Relaxed structures from a DFT study of the gas-phase protolysis NbCl5 + CH3C(O)OH → Nb(CH3C(O)O)Cl4 + HCl

They can include metastable forms and fragments. Learned potentials proposed many of the starting structures.

A free molecule (2 C, 4 Cl, 3 H, 1 Nb and 2 O atoms, singlet), relaxed in ωB97X-D3(BJ):
12
pbc="F F F"
Nb 1.17 1.215 -0.554
C -1.477 -1.548 0.696
H -1.79 -1.241 1.707
H -1.003 -2.536 0.763
H -2.361 -1.57 0.046
C -0.498 -0.54 0.202
O -0.855 0.494 -0.45
O 0.751 -0.637 0.436
Cl 1.322 -0.072 -2.461
Cl 0.718 2.172 1.498
Cl 3.396 1.181 -0.193
Cl 0.628 3.083 -1.692

The reactants' complex (2 C, 5 Cl, 4 H, 1 Nb and 2 O atoms, singlet), relaxed in ωB97X-D3(BJ):
14
pbc="F F F"
Nb 1.318 1.41 -0.773
Cl -0.801 2.54 -0.727
Cl 1.311 1.606 1.544
Cl 2.437 3.301 -1.224
Cl 0.835 0.781 -2.925
Cl 3.136 0.031 -0.684
C -1.061 -2.162 0.747
H -0.672 -2.812 -0.046
H -2.123 -2.355 0.942
H -0.49 -2.361 1.668
C -0.833 -0.731 0.383
O 0.143 -0.394 -0.299
O -1.707 0.115 0.855
H -1.492 1.031 0.54
